Simulation summary

The nitrogen–zinc complex (N<sub>O</sub>–Zn<sub>Sn</sub>) in rutile SnO<sub>2</sub> (P4<sub>2</sub>/mnm) (charge 0, spin 1/2, about C1 symmetry, nucleus: Sn with 6 O at 2.02 to 2.27 Å, 3.12 Å from the atom with the most spin) was studied in PBEsol on HSE06 geometries (remark: the isotropic part lacks core polarization), where its a<sub>iso</sub>(¹¹⁹Sn) equals -358 MHz and its anisotropic ¹¹⁹Sn hyperfine coupling constant b (A∥ = a + 2b) equals -17.7 MHz.